DFT results

crystal & symmetry & theory & volume [Å3/atom] \\
\hline
Y12Co3Ni4 & R3 & r2SCAN meta-GGA & 23.6 \\